DFT results

[r²SCAN] As dangling bond backed by one each of As, Ga and In, with a NH₂ group added, near the interface of Al₂O₃ on As-terminated In₀.₅Ga₀.₅As(001), within In₀.₅Ga₀.₅As at 1.3 Å from interface 2, formed by Al₂O₃ and the lower In₀.₅Ga₀.₅As(001) surface terminated by arsenic (remark: one site in one model; the site was built around H, so may be tight; a lower structure may be missing; the passivant also bonds to other atoms; the defect moves or rebonds away from this site; its depth differs with its charge; not checked against measurements): Eb (positive if bound) relative to an isolated NH₂ radical at fixed charge -1 = 2.14 eV
[HSE] N3≡Ga• + NH₂ near the polar-face Si₃N₄/GaN interface, Si₃N₄/GaN interface 1, gallium-polar (0001) orientation of the GaN, 0.6 Å into the GaN (remark: one site in one model; the site was built around H, so may be tight; a lower structure may be missing; its depth differs with its charge; not checked against measurements): Eb (positive if bound) relative to an isolated NH₂ radical at fixed charge 0 = 2.70 eV, binding energy (bound if positive) w.r.t. the free NH₂ radical, p-type limit with EF at the VBM of GaN = 0.14 eV, passivation energy relative to a free NH₂ radical (positive for binding), mid-gap Fermi level in GaN = 1.75 eV, binding energy of NH₂ (positive for bound) referenced to the free NH₂ radical, EF at the conduction-band minimum of GaN = 2.60 eV